Calculated properties

Within r²SCAN, a Ge vacancy near the interface of HfO2 on Ge(001) (4.7 Å into the Ge from interface 1, the upper (001) face of Ge against HfO2, at a site bonded to 4 Ge, Fermi level at the VBM of Ge, against Ge) (remark: one site in one model; not converged with the cell's size; not checked against measurements) is found to have a formation energy (q = -1) of 2.64 eV, a formation energy (q = -2) of 2.66 eV and a formation energy (q = -4) of 4.08 eV.
Within HISS, a Si vacancy near the interface of SiO2 on relaxed Si0.5Ge0.5(001) (4.9 Å into the Si0.5Ge0.5 from interface 2, at a site bonded to 2 Ge + 2 Si, Fermi level at the VBM of Si0.5Ge0.5, against Si) (remark: one site in one model; a nearby site is lower; a lower state of another sort isn't counted; not checked against measurements) is found to have a formation energy (q = -1) of 4.14 eV.
Within r²SCAN, Zr on Si's site near the interface of Hf0.5Zr0.5O2/SiO2 on Si(001) (2.5 Å into the amorphous SiO2 from interface 4, the lower (001) face of Si against SiO2, at a site bonded to 4 O, Fermi level at the VBM of Si, against hcp Zr and Si) (remark: one site in one model; not checked against measurements) is found to have a formation energy (q = 0) of -1.31 eV.
interstitial oxygen near the interfaces of a HfO2/SiO2 bilayer dielectric on Si(001) (0.8 Å into the Si from interface 1, the upper (001) face of Si against SiO2, bonded to 2 Si at charge 0, bonded to 2 Si at charge -2, Fermi level at the VBM of Si, against O2 molecules) was studied in r²SCAN (remark: one site in one model; not converged with the cell's size; its depth differs with its charge; not checked against measurements), where its formation energy (q = -1) equals 1.11 eV.
SiH3 adsorbed on Ru(0001) precovered with 1.3 hfac per nm² (1.59 nm² cell, hfac: hexafluoroacetylacetonate) was studied in optB88-vdW//rev-vdW-DF2 (remark: the same calculation in rev-vdW-DF2 missed its lab check on clean surfaces), where its ΔE_f [SiH4(g)/H2(g) reference] equals -2.41 eV.
Within r²SCAN, a Si vacancy near the interface of nitrided SiO2 on Si0.75Ge0.25(110) strained to Si (Si0.75Ge0.25 side, 2.7 Å from interface 1, Ge_2Si_2 site, E_F at Si0.75Ge0.25 VBM, Si chemical potential from Si) (remark: one site in one model; a nearby site is lower; a lower state of another sort isn't counted; the defect moves or rebonds away from this site; includes a wider rearrangement of the stack; its rebonding leaves an atom further out short of a bond; not checked against measurements) is found to have a formation energy (q = 0) of 2.96 eV.
Within HSE, interstitial O in a non-crystalline In-Ga-Zn mixed oxide (In:Ga:Zn = 10:1:1 by moles of metal) (mean across sites, E_F at CBM, reservoir ½O2) (remark: a learned potential made the glass; not checked against measurements, and a related check on crystals missed) is found to have a defect formation energy, q = -2 of -0.26 eV.
Within r²SCAN+rVV10//rev-vdW-DF2, NH2NH on N(CH3)2-precovered Mo(321) (3.6 N(CH3)2/nm²) (1.11 nm² surface supercell) (remark: the same calculation in rev-vdW-DF2 missed its lab check on clean surfaces) is found to have a ΔE_f [NH3(g)/H2(g) reference] of 0.08 eV and a change in adsorption energy relative to the clean surface (positive = weaker binding) of 0.43 eV.
Within HSE, interstitial O near the interface of Al2O3 on Si(001) (1.9 Å into the Si from interface 2, the lower (001) face of Si against Al2O3, bonded to 2 Si at charge 0, bonded to 2 Si at charge -2, Fermi level at the VBM of Si, against O2 molecules) (remark: one site in one model; its rebonding leaves an atom further out short of a bond; its depth differs with its charge; not checked against measurements) is found to have a formation energy (q = -1) of -1.90 eV.
Within optB88-vdW//rev-vdW-DF2, Zr(CH3CH(CH2)CH3)F3 adsorbed on Al-terminated D023-ZrAl3(110) (remark: the same calculation in rev-vdW-DF2 missed its lab check) is found to have a formation energy taking Zr(s), CH4(g), HF(g) and H2(g) as the reference states of -4.82 eV.
an O vacancy near the interface of amorphous Y2O3 on amorphous SiO2 (4.3 Å into the amorphous Y2O3 from interface 1, at a site bonded to 3 Y, Fermi level at the VBM of amorphous Y2O3, against O2 molecules) was studied in HISS (remark: one site in one model; not checked against measurements), where its formation energy (q = +1) equals 1.78 eV and its formation energy (q = 0) equals 6.68 eV.
COOH(ads) on Ir(111) precovered with cyclopentadienyl (Cp) groups at 1.9 per nm² (1.61 nm² surface supercell) was studied in optB88-vdW//rev-vdW-DF2 (remark: the same calculation in rev-vdW-DF2 missed its lab check on clean surfaces; the layer has a lower arrangement that the search missed), where its formation energy relative to H2O(g), CH4(g) and H2(g) equals 0.95 eV.
Within RPBE//rev-vdW-DF2, SiH2CH3 adsorbed on Si-terminated tetragonal MoSi2(112) precovered with 6.5 Br per nm² (1.24 nm² cell) (remark: the same calculation in rev-vdW-DF2 missed its lab check on clean surfaces; the surface itself rearranges; the layer rearranges into a higher form than its reference, and a lower one may exist; the layer has a lower arrangement that the search missed) is found to have a formation energy relative to CH4(g), SiH4(g) and H2(g) of 1.28 eV and a change in adsorption energy relative to the clean surface (positive = weaker binding) of 1.44 eV.
Within HSE, interstitial Cl in a non-crystalline In-Ga-Zn mixed oxide (In:Ga:Zn = 4:1:1 by moles of metal) (at a site where it rests at charge -1 as a chloride ion, with Cl bonded to Zn at 2.40 Å, In at 2.55 Å, In at 2.78 Å, In at 2.98 Å, Fermi level at the conduction band minimum, against ½Cl2) (remark: a learned potential made the glass; not checked against measurements; one site in one model; includes a lasting rearrangement of the glass) is found to have a defect formation energy, q = -1 of -0.10 eV.
Within HSE, an interstitial O atom near the interface of a HfO2 layer on Si(001) (6.5 Å into the amorphous HfO2 from interface 1, the upper (001) face of Si against HfO2, bonded to 3 Hf + 1 O at charge 0, bonded to 3 Hf at charge -2, Fermi level at the VBM of Si, against O2 molecules) (remark: one site in one model; includes a wider rearrangement of the stack; its depth differs with its charge; not checked against measurements) is found to have a formation energy (q = -2) of -0.73 eV.
Within HISS, an O interstitial near the HfO2/GaN(0001) interface (0.5 Å into the GaN from interface 1, the Ga face, (0001), of GaN against HfO2, bonded to 4 Ga at charge +1, bonded to 1 Ga + 1 Hf + 1 N at charge 0, Fermi level at the VBM of GaN, against O2 molecules) (remark: one site in one model; not checked against measurements) is found to have a formation energy (q = 0) of 0.45 eV.
interstitial oxygen near the interface between amorphous ZrO2 and the underlying amorphous SiO2 (within amorphous ZrO2, 0.6 Å off interface 1, attached to 2 O in charge state q = +2, to 2 Si and 1 Zr in charge state q = -2, electron chemical potential at the VBM of a-ZrO2, O2 molecules as reference) was studied in r²SCAN (remark: one site in one model; the defect moves or rebonds away from this site; not checked against measurements), where its formation energy (q = +1) equals -0.03 eV and its formation energy (q = 0) equals 0.70 eV.
an H interstitial near the Al2SiO5/GaN(0001) interface (2.8 Å deep in amorphous Al2SiO5, from the N-face GaN(000-1) interface (no. 2), bonded to 1 O (charge +1) or 1 Al (charge -1), E_F at the GaN valence-band edge, referred to H2 molecules) was studied in HSE (remark: one site in one model; its depth differs with its charge; not checked against measurements), where its formation energy (q = +1) equals -3.26 eV.
AlH2 adsorbed on Al-terminated Ni2Al3(10-11) was studied in r²SCAN+rVV10//rev-vdW-DF2 (remark: the same calculation in rev-vdW-DF2 missed its lab check), where its E_form (ref. Al(s), H2(g)) equals -0.57 eV.
Within HSE, interstitial O near the interface of Al2O3 on cation-terminated In0.5Ga0.5As(001) (3.0 Å into the In0.5Ga0.5As from interface 2, the lower cation-terminated (001) face of In0.5Ga0.5As against Al2O3, bonded to 1 As + 1 Ga at charge 0, bonded to 2 Al + 1 Ga at charge -2, Fermi level at the VBM of In0.5Ga0.5As, against O2 molecules) (remark: one site in one model; its depth differs with its charge; not checked against measurements) is found to have a formation energy (q = -2) of 0.51 eV.
Within rev-vdW-DF2, SiH3SiH2SiH2* on Si-terminated NbSi2(10-12) precovered by CH3* at 7.8 nm⁻² (1.53 nm² surface supercell) (remark: this method missed its lab check on clean surfaces; the surface itself rearranges; an adsorbed state may be short-lived; may include a further rebuilding of the surface) is found to have a ΔE_f [SiH4(g)/H2(g) reference] of -0.06 eV and a change in adsorption energy relative to the clean surface (positive = weaker binding) of 1.64 eV.
CH2CC/RuAl(110) with mixed Al/Ru termination was studied in RPBE//rev-vdW-DF2 (remark: the same calculation in rev-vdW-DF2 missed its lab check), where its ΔE_f [CH4(g)/H2(g) reference] equals 4.43 eV.
Within r²SCAN+rVV10//rev-vdW-DF2, CH3N(CH2)CH3 adsorbed on Al-terminated NiAl(100) (remark: the same calculation in rev-vdW-DF2 missed its lab check) is found to have a formation energy relative to CH4(g), NH3(g) and H2(g) of 1.46 eV.
Within HSE, interstitial O near the interface of amorphous HfO2 on amorphous InGa3Zn2O8 (0.7 Å into the amorphous HfO2 from interface 1, bonded to 1 O at charge +2, bonded to 2 Hf + 2 Zn at charge -2, Fermi level at the VBM of amorphous InGa3Zn2O8, against O2 molecules) (remark: one site in one model; includes a wider rearrangement of the stack; not checked against measurements) is found to have a formation energy (q = -1) of 3.10 eV and a formation energy (q = -2) of 4.64 eV.